Calculated properties

- K2HfAs2O6 (R-3m): an optimally tuned hybrid with spin-orbit coupling calculated band gap Eg 5.77 eV
- Pd₄H₃ (Pm3̄m): DFT (r2SCAN) calculated density 10.56 g/cm^3, N(EF) 0.27 per eV per atom